First-principles data

1. vaesite (NiS₂), -1% biaxial strain in the (001) plane: PBEsol DOS within ~0.4 eV of E_F 0.691 states/eV per atom, elastic strain energy 1.569 meV per atom, average in-plane stress (σ_xx + σ_yy)/2 (tensile > 0) -1.663 GPa
2. Hg₅SSe₄ (R3m, rhombohedral), -1% uniaxial strain along [0001]: PET-MAD-S 1.6 (machine-learned potential) elastic strain energy 0.459 meV per atom, uniaxial stress σ (positive in tension) -0.521 GPa